DFT results

| Crystal | Space group | Method | Remark | Direct absorption onset at α = 1 μm⁻¹ [eV] | Calculated energy difference ΔE (absorption onset minus band gap) [eV] | Direct absorption onset at α = 10 μm⁻¹ [eV] | Direct absorption coefficient at 589 nm [per μm] | Photovoltaic efficiency limit of a 0.5 μm film from direct optical transitions [%] |
|---|---|---|---|---|---|---|---|---|
| C16H14N4O | P21 | r2SCAN+rVV10 shifted to the HSE06 gap | - | 4.97 | 0.01 | 5.02 | 0.00 | 0.0 |
| C4H3N3O4 | No. 14 | r2SCAN+rVV10 shifted to the HSE06 gap | - | 3.93 | 0.12 | 3.94 | 0.00 | 0.1 |
| Cl2F4SeTl2 | No. 139 | r2SCAN shifted to the HSE06 gap | - | 3.61 | 0.08 | 3.61 | 0.00 | 0.8 |
| zinc nitride fluoride | No. 33 | r2SCAN shifted to the HSE06 gap | - | 3.41 | 0.26 | 4.55 | 0.00 | 1.6 |
| As5Cs2Ga3O18 | No. 15 | r2SCAN shifted to the HSE06 gap | - | 5.39 | 0.64 | 6.28 | 0.00 | 0.0 |
| CsAlS3 | Cc | r2SCAN+rVV10 shifted to the HSE06 gap | - | 3.81 | 0.16 | 5.59 | 0.00 | 0.2 |
| CaPb3Cl4F4 | P4mm | r2SCAN shifted to the HSE06 gap + SOC | - | 4.64 | 0.24 | 4.83 | 0.00 | 0.0 |
| BiFeO4Sr | No. 11 | r2SCAN+U shifted to the HSE06 gap | - | 3.85 | 0.10 | 4.26 | 0.00 | 0.2 |
| C16H16BClFeO3 | No. 2 | r2SCAN+rVV10 shifted to the HSE06 gap | - | 5.03 | 0.02 | 5.26 | 0.00 | 0.0 |
| Ac3O4At | P4/mmm | r2SCAN shifted to the HSE06 gap | - | 3.71 | 0.21 | 4.92 | 0.00 | 0.5 |
| Ca3I8Na2 | No. 12 | r2SCAN shifted to the HSE06 gap + SOC | - | 4.88 | 0.31 | 5.16 | 0.00 | 0.0 |
| CH4N5Cl | No. 9 | r2SCAN+rVV10 shifted to the HSE06 gap | - | 5.09 | 0.09 | 5.31 | 0.00 | 0.0 |
| BaO4Rb2Th | No. 10 | r2SCAN shifted to the HSE06 gap | - | 4.53 | 0.45 | 5.34 | 0.00 | 0.0 |
| Bi4V2O11 | Cm | r2SCAN shifted to the HSE06 gap | - | 3.83 | 0.14 | 4.23 | 0.00 | 0.2 |
| NiO8S2Sr | No. 148 | r2SCAN+U shifted to the HSE06 gap | - | 6.04 | 0.21 | 6.11 | 0.00 | 0.0 |
| C7H6Br2N4Zn | No. 14 | r2SCAN+rVV10 shifted to the HSE06 gap | - | 4.40 | 0.18 | 4.70 | 0.00 | 0.0 |
| CaCl6CrK | No. 163 | r2SCAN+U+rVV10 shifted to the HSE06 gap | - | 4.34 | 0.04 | 5.06 | 0.00 | 0.0 |
| FrIF2 | R-3m | r2SCAN shifted to the HSE06 gap | - | 5.87 | 1.94 | 6.67 | 0.00 | 0.0 |
| yttrium arsenate | No. 14 | r2SCAN shifted to the HSE06 gap | - | 6.45 | 0.32 | 6.98 | 0.00 | 0.0 |
| Br6GeZn2 | No. 15 | r2SCAN+rVV10 shifted to the HSE06 gap | - | 3.67 | 0.08 | 3.90 | 0.00 | 0.7 |
| C7H14N4O5S | No. 1 | r2SCAN+rVV10 shifted to the HSE06 gap | - | 5.04 | 0.18 | 5.09 | 0.00 | 0.0 |
| AgBr8CsIn2 | No. 147 | r2SCAN+rVV10 shifted to the HSE06 gap | - | 3.64 | 0.45 | 4.06 | 0.00 | 1.0 |
| usovite-type Ba2CaCoF14V2 | - | r2SCAN+U shifted to the HSE06 gap | - | 5.23 | 1.57 | 7.73 | 0.00 | 0.0 |
| Cl6K3Np | No. 148 | r2SCAN+rVV10 shifted to the HSE06 gap | - | 5.03 | 1.21 | 5.07 | 0.00 | 0.0 |
| KO3PbRb | No. 15 | r2SCAN shifted to the HSE06 gap | - | 3.01 | 0.11 | 3.68 | 0.00 | 4.5 |
| AmK3O6Sr2 | No. 12 | r2SCAN shifted to the HSE06 gap | - | 2.91 | 0.07 | 4.27 | 0.00 | 3.9 |
| Dy2K3O6Pm | No. 12 | r2SCAN shifted to the HSE06 gap | 4f levels left out | 5.55 | 0.16 | 5.71 | 0.00 | 0.0 |
| Sr4CoMn2O9 | P1 | r2SCAN+U shifted to the HSE06 gap | - | 3.76 | 0.23 | 4.42 | 0.00 | 0.5 |
| C3H6BiN9O | No. 14 | r2SCAN+rVV10 shifted to the HSE06 gap | - | 3.75 | 0.13 | 4.18 | 0.00 | 0.4 |
| HfK2S6Sc2 | No. 12 | r2SCAN shifted to the HSE06 gap | - | 3.41 | 0.78 | 3.47 | 0.00 | 1.3 |
| C14H19NO5 | P1 | r2SCAN+rVV10 shifted to the HSE06 gap | - | 4.63 | 0.01 | 4.63 | 0.00 | 0.0 |
| Br5CeKLi | No. 15 | r2SCAN+U shifted to the HSE06 gap | - | 6.17 | 1.35 | 7.08 | 0.00 | 0.0 |